Calculated properties

Pbcn TiO$_2$ (001) slab model (α-PbO$_2$ prototype, 5 cation layers, no substrate), clean slab, indexed to a 4.5 × 5.5 × 4.9 Å bulk cell / r2SCAN+rVV10 (remark: not checked against measurements; these methods wrongly put other TiO2 phases below rutile) / energy difference ΔE relative to the bulk tetragonal rutile (P42/mnm) phase: 464.2 meV per cation / E$_{rel}$ of the parent bulk (ref. bulk rutile, P42/mnm): -26.6 meV per cation